Computed values

Q: What does r2SCAN give for nitrogen incorporated on the oxygen sublattice (N(O)) in monoclinic hafnium dioxide (space group P2_1/c) (threefold-coordinated O site, -1 charge state)?
A: The off-centre shift of nitrogen relative to the lattice site is 0.04 Å.